Calculated properties

(0001) surface of ruthenium with all fcc hollow sites occupied by hydrogen atoms, reaction MoCl5 → MoCl4* + Cl*, A = 1.01 nm² per cell by rev-vdW-DF2//r2SCAN+rVV10 (remark: not checked against measurements) => energy change from isolated reactants to adsorbed products, surface annealed -0.68 eV
elementary step cyclo[CH(CH3)CH2CH2CH2CH2CH2]* → cyclo[C(CH3)CH2CH2CH2CH2CH2]* + H* on the Mo(110) surface by optB88-vdW//rev-vdW-DF2 (remark: not checked against measurements) => reaction energy with each species adsorbed separately 0.12 eV